Computed values

At the r2SCAN+U level, ZnCoP2O7 [P21/c] shows a shortest P–O bond length of 1.50 angstrom, a shortest Zn–O bond length of 1.95 angstrom and a shortest Co–O bond length of 2.06 angstrom. According to r2SCAN+rVV10, Ba₂CaIn₂P₄ [C2/m] has a shortest In–P bond length of 2.49 angstrom, a shortest Ca–P bond length of 2.93 angstrom and a shortest Ba–P bond length of 3.31 angstrom. At the r2SCAN+rVV10 level, WMoSe₃S [P-6m2] shows a shortest W–S bond length of 2.43 angstrom, a shortest Mo–Se bond length of 2.52 angstrom and a shortest W–Se bond length of 2.52 angstrom. At the r²SCAN level, fluorite PuO₂ shows a shortest Pu–O bond length of 2.34 angstrom. According to r²SCAN, Zn₂SiO₅ [Imm2] has a distance between nearest oxygen atoms of 1.45 angstrom, a shortest Si–O bond length of 1.62 angstrom and a shortest Zn–O bond length of 1.94 angstrom. According to r²SCAN, PrLuO₃ perovskite has a shortest Lu–O bond length of 2.19 angstrom and a shortest Pr–O bond length of 2.36 angstrom. At the r²SCAN level, K₃IrH₆ [Fm-3m] shows a shortest Ir–H bond length of 1.67 angstrom and a shortest K–H bond length of 2.50 angstrom. At the r²SCAN level, beta-Ag₂Te [P2₁/c] shows a distance between nearest silver atoms of 2.84 angstrom and a shortest Ag–Te bond length of 2.87 angstrom. At the r2SCAN+rVV10 level, Mg₂CdZn₂Se₅ [Imm2] shows a shortest Zn–Se bond length of 2.44 angstrom, a shortest Mg–Se bond length of 2.55 angstrom and a shortest Cd–Se bond length of 2.63 angstrom. According to r2SCAN+U, ScInCrF6 [C2] has a shortest Sc–F bond length of 1.98 angstrom, a shortest Cr–F bond length of 1.99 angstrom and a shortest In–F bond length of 2.53 angstrom. According to r2SCAN+U, Cu2CoCrO4 [P-3m1] has a shortest Cu–O bond length of 1.83 angstrom, a shortest Co–O bond length of 1.93 angstrom and a shortest Cr–O bond length of 1.97 angstrom. At the r2SCAN+U level, NiV₂O₆ [C2/c] shows a shortest V–O bond length of 1.64 angstrom and a shortest Ni–O bond length of 2.01 angstrom. At the r²SCAN level, AgPS [Pnma] shows a shortest P–S bond length of 2.07 angstrom and a shortest Ag–P bond length of 2.41 angstrom. According to r²SCAN, Ce2Ti2O5S2 [I4/mmm] has a shortest Ti–O bond length of 1.79 angstrom, a shortest Ce–O bond length of 2.50 angstrom and a shortest Ce–S bond length of 2.88 angstrom. According to r2SCAN+U, Ag₂ZnMnO₄ [P2/m] has a shortest Mn–O bond length of 1.90 angstrom, a shortest Zn–O bond length of 2.05 angstrom and a shortest Ag–O bond length of 2.08 angstrom. According to r2SCAN+U, CeBr3 [P63/m] has a shortest Ce–Br bond length of 3.07 angstrom.